Simulation summary

| formula | space group | case | functional | lowest optical phonon at the zone centre (negative if imaginary) [cm⁻¹] |
|---|---|---|---|---|
| Sr$_{2}$Sn intermetallic | Pnma | - | PET-OMAD-S (machine-learned potential) | 48.85 |
| cubic SrF2 | Fm-3m | -2.4% biaxial strain in the (001) plane, other dimensions held | DFT (PBEsol) | 243.8 |
| Nowotny–Juza CdLiN | - | - | PET-OMAD-S (machine-learned potential) | 294.8 |
| beta-tin | - | +2.4% biaxial strain in the (001) plane | GFN1-xTB (tight binding) | -53.69 |